Within a mean-field microkinetic model on r2SCAN+rVV10//rev-vdW-DF2 (worse than guessing on published processes), HfI<sub>4</sub>/Si<sub>2</sub>Cl<sub>6</sub>/H<sub>2</sub> thermal ALD of HfSi on the Si-terminated HfSi(210) surface (axes b < c < a) (doses: 10 Pa for 2 s then 100 Pa for 10 s then 100 Pa for 10 s, with 5 s purges) (remark: this model missed its lab check; some by-products' volatility is assumed; no growth of HfSi; that may be false, as this functional puts deposition too far uphill) is found to have a net growth per cycle of hafnium at a deposition temperature of 100 °C of 0.00 atoms/nm², a net growth per cycle of silicon at a deposition temperature of 100 °C of 0.00 atoms/nm², a net growth per cycle of hafnium at a deposition temperature of 400 °C of 0.063 atoms/nm² and a net growth per cycle of silicon at a deposition temperature of 400 °C of 0.062 atoms/nm².
Within PBEsol, the [1-11] step on the (110) surface of Si<sub>2</sub>W (C11b structure, unreconstructed, one layer high) (remark: not checked against measurements; not resolved from the numerical error) is found to have a step-step interaction coefficient A (energy per unit length A/w², terrace width w) of -94 meV Å.